Crystal	Space group	Method	E_f [eV per atom]
monoclinic zirconium(IV) selenide	C2/m	vdW-DF3-opt2	-1.29